Simulation summary

At the RPBE on r²SCAN geometries level, Ga at an interstitial site in TaSi₂ (space group P6₂22) (remark: not checked against measurements; it pushes an atom of Si off its site) shows a dissolution energy of Ga, referenced to bulk Ga of 4.35 eV.
At the PBEsol on r²SCAN geometries level, an extra Ta atom in fluorosilicate glass (SiOF) with 7% F (charge 0, mean over cells' lowest sites) (remark: not checked against measurements; the glass is a bond-switching model) shows an E_sol (ref. bulk Ta) of 3.94 eV and a dissolution energy with respect to a free Ta atom of -4.99 eV.
According to r²SCAN on r²SCAN+rVV10 geometries, one Ar atom in a-SnO₂ (lowest-energy site in one cell, centered 1.42 Å from the nearest atom of the pristine glass, shortest contact Ar–O 2.47 Å) (remark: not checked against measurements; a learned potential made the glass; bonds of the glass change) has an E_sol (vs. free gas, < 0 if bound) of 2.18 eV.
At the r2SCAN meta-GGA level, an Os-on-Si substitution in RhSi (space group Pnma) (remark: not checked against measurements) shows a heat of solution of osmium (references: bulk Os and bulk Si) of 4.46 eV.
At the r2SCAN meta-GGA level, the V_Si–S complex in WSi₂ (space group I4/mmm) (S coordinated by 5 W and 9 Si, vacancy formation energy included, S referenced to S₂ gas and removed Si to elemental Si) (remark: not checked against measurements; vacancy energies converge slowly with the cell's size in this crystal) shows a dissolution energy neglecting zero-point vibrations of 1.48 eV and an E_sol (with ZPE) of 1.52 eV.
At the rev-vdW-DF2 on r²SCAN+rVV10 geometries level, one N2 molecule in Si₃₀B₈O₇₂ model of borosilicate glass with four B for every 15 Si (lowest-energy site in one cell, centered 3.4 Å from the nearest atom of the pristine glass, shortest contact N–O 3.21 Å) (remark: not checked against measurements; the glass is a bond-switching model) shows an E_sol (vs. free gas, < 0 if bound) of -0.29 eV.
According to optB86b-vdW on r²SCAN geometries, a Ti-on-Al substitution in Ta₂AlC (space group P6₃/mmc) (remark: not checked against measurements) has a heat of solution of titanium (references: bulk Ti and bulk Al) of 0.52 eV.
According to RPBE on r²SCAN geometries, a Sb-on-Si substitution in Ti₅Si₃ (space group P6₃/mcm) (remark: not checked against measurements) has a heat of solution of antimony (references: bulk Sb and bulk Si) of 1.04 eV.
According to PBEsol on r²SCAN geometries, a Co-on-Si substitution in RuSi (space group Pm3̄m) (element-rich limits at μi = μi(pure element) or where a vacancy formation energy reaches zero, other compounds neglected) (remark: not checked against measurements; a structure wasn't relaxed in its final electronic state; may not be converged with the cell's size) has a heat of solution of bulk cobalt at the Ru-rich limit of 0.55 eV and a heat of solution of bulk cobalt at the Si-rich limit of 1.47 eV.
At the DD-PBE0 on r²SCAN geometries level, Co interstitial in a-GeS₂ (q = +2, EF = Eg/2 above the VBM, average of the lowest-energy sites of all cells) (remark: not checked against measurements; a learned potential made the glass; the guest binds to a flaw of the glass in some cells) shows a dissolution energy with respect to a free Co atom of -2.58 eV.
At the PBEsol on rescaled r²SCAN geometries level, the V_Al–Cl complex in Ti₂AlN (space group P6₃/mmc) (relative to the defect-free crystal, Cl adjacent to 3 Ti, HCl as Cl source and H₂ as by-product, pure Al as reservoir for the removed Al) (remark: not checked against measurements) shows a dissolution energy neglecting zero-point vibrations of 2.18 eV and a solution energy including r2SCAN zero-point energy of 2.17 eV.
According to r2SCAN meta-GGA, interstitial C in NbN (space group P-6m2) (most stable site, C takes a site of N and pushes that atom out, C next to 1 N, host N displaced off the lattice sites, C taken from CH4 with release of H2) (remark: not checked against measurements) has a dissolution energy neglecting zero-point vibrations of 6.54 eV and an E_sol (with ZPE) of 6.01 eV.
According to r²SCAN+rVV10 on r²SCAN geometries, Co interstitial in a-TiSi₂O₆ (charge state q = 0, lowest-energy site per supercell, averaged over supercells) (remark: not checked against measurements; a learned potential made the glass; charge or spin leaves the guest in some cells) has an E_sol (ref. bulk Co) of 1.83 eV and a dissolution energy with respect to a free Co atom of -3.06 eV.
At the RPBE on r²SCAN geometries level, a Pt-on-Ru substitution in Ru₂Al₃ (space group I4/mmm) (element-rich limits at μi = μi(pure element) or where a vacancy formation energy reaches zero, other compounds neglected) (remark: not checked against measurements) shows a heat of solution of bulk platinum at the Ru-rich limit of -0.84 eV and a heat of solution of bulk platinum at the Al-rich limit of -2.52 eV.
According to optB86b-vdW on r²SCAN geometries, a Hf-on-Al substitution in PtAl₂ (space group Fm3̄m) (remark: not checked against measurements) has a heat of solution of hafnium (references: bulk Hf and bulk Al) of 0.46 eV.
According to RPBE on r²SCAN geometries, an Y-on-Al substitution in CuAl₂ (space group I4/mcm) (remark: not checked against measurements) has a heat of solution of yttrium (references: bulk Y and bulk Al) of -0.63 eV.
According to r2SCAN meta-GGA, a Sb-on-N substitution in Ta₅N₆ (space group P6₃/mcm) (remark: not checked against measurements; the ideal crystal is unstable in this method) has a dissolution energy of Sb with bulk Sb and N₂ as reference states of 7.44 eV.
According to r2SCAN meta-GGA, Mg on Si's site in ZrSi2 (space group Cmcm) (the lowest of the inequivalent sites) (remark: not checked against measurements) has a heat of solution of magnesium (references: bulk Mg and bulk Si) of 0.57 eV.
At the RPBE on rescaled r²SCAN geometries level, P trapped at a vacancy of Ti in TiAl3 (space group I4/mmm) (P next to 3 Ti and 9 Al, one Al atom moved from its own site to a site of Ti, including the vacancy's formation, P taken from PH3 with release of H2, removed Ti referred to the pure element) (remark: not checked against measurements) shows a dissolution energy neglecting zero-point vibrations of 1.89 eV and a solution energy including r2SCAN zero-point energy of 1.70 eV.
According to RPBE on r²SCAN geometries, Sn on Nb's site in Nb4N3 (space group I4/mmm) (the lowest of the inequivalent sites, rich limits set by the pure elements or spontaneous vacancies, ignoring other compounds) (remark: not checked against measurements) has a heat of solution of bulk tin at the Nb-rich limit of 4.12 eV and a heat of solution of bulk tin at the N-rich limit of 2.75 eV.
According to RPBE on r²SCAN geometries, a Ga-on-N substitution in TaN (space group P6̄m2) (element-rich limits at μi = μi(pure element) or where a vacancy formation energy reaches zero, other compounds neglected) (remark: not checked against measurements; may not be converged with the cell's size) has a heat of solution of bulk gallium at the Ta-rich limit of 5.75 eV and a heat of solution of bulk gallium at the N-rich limit of 7.64 eV.
At the RPBE on r²SCAN geometries level, Pt on Al's site in RhAl (space group Pm-3m) (remark: not checked against measurements) shows a heat of solution of platinum (references: bulk Pt and bulk Al) of 2.03 eV.
At the r2SCAN meta-GGA level, a Re-on-Ni substitution in Ni₃Si (space group Pm3̄m) (element-rich limits at μi = μi(pure element) or where a vacancy formation energy reaches zero, other compounds neglected) (remark: not checked against measurements) shows a heat of solution of bulk rhenium at the Ni-rich limit of 1.62 eV and a heat of solution of bulk rhenium at the Si-rich limit of 1.05 eV.
According to r2SCAN meta-GGA, interstitial P in Mo3Si (space group Pm-3n) (most stable site, P next to 1 Si and 3 Mo, host Si displaced off the lattice sites, P taken from PH3 with release of H2) (remark: not checked against measurements) has a dissolution energy neglecting zero-point vibrations of 5.43 eV and an E_sol (with ZPE) of 5.27 eV.
According to HSE06 on r²SCAN geometries, Rh interstitial in a-ZrSiO₄ (q = +2, EF = Eg/2 above the VBM, average of the lowest-energy sites of all cells) (remark: not checked against measurements; a learned potential made the glass) has a dissolution energy with respect to a free Rh atom of -2.87 eV.
According to r2SCAN meta-GGA, a Sb-on-Zr substitution in ZrN (space group Fm3̄m) (remark: not checked against measurements) has a heat of solution of antimony (references: bulk Sb and bulk Zr) of 7.36 eV.
According to r²SCAN+rVV10 on rescaled r²SCAN geometries, C trapped at a vacancy of Ti in TiB2 (space group P6/mmm) (C next to 3 B, host B displaced off the lattice sites, including the vacancy's formation, C taken from diamond, removed Ti referred to the pure element) (remark: not checked against measurements) has a dissolution energy neglecting zero-point vibrations of 7.93 eV.
At the PBEsol on rescaled r²SCAN geometries level, the V_C–F complex in Ti₂CN (space group I4₁/amd) (F coordinated to 6 Ti, one N atom shifted from its own site onto the C sublattice, vacancy formation energy included, F referenced to F₂ gas and removed C to elemental C) (remark: not checked against measurements) shows a dissolution energy neglecting zero-point vibrations of -2.70 eV and a solution energy including r2SCAN zero-point energy of -2.68 eV.
According to PBEsol on r²SCAN geometries, a Cd-on-Si substitution in Ni₂Si (space group Pnma) (element-rich limits at μi = μi(pure element) or where a vacancy formation energy reaches zero, other compounds neglected) (remark: not checked against measurements) has a heat of solution of bulk cadmium at the Ni-rich limit of 0.47 eV and a heat of solution of bulk cadmium at the Si-rich limit of 2.34 eV.
At the r²SCAN on r²SCAN+rVV10 geometries level, one Xe atom in amorphous GeS2 (at one cell's lowest site, centred 3.11 Å from the nearest atom of the undisturbed glass, closest contact Xe to Ge 3.43 Å) (remark: not checked against measurements; a learned potential made the glass) shows an E_sol (vs. free gas, < 0 if bound) of 0.23 eV.
According to r2SCAN meta-GGA, F trapped at a vacancy of Co in CoSi2 (space group Fm-3m) (F next to 2 Si, including the vacancy's formation, F taken from F2 gas, removed Co referred to the pure element) (remark: not checked against measurements) has a dissolution energy neglecting zero-point vibrations of 0.12 eV and an E_sol (with ZPE) of 0.14 eV.
According to RPBE on rescaled r²SCAN geometries, the V_Al–S complex in NbAl₃ (space group I4/mmm) (lowest-energy V_Al site, S coordination: 4 Nb + 8 Al, incl. E_f(V_Al), μ_S from H₂S with H₂ released, μ_Al from pure Al) (remark: not checked against measurements) has a dissolution energy neglecting zero-point vibrations of 2.18 eV and a solution energy including r2SCAN zero-point energy of 2.09 eV.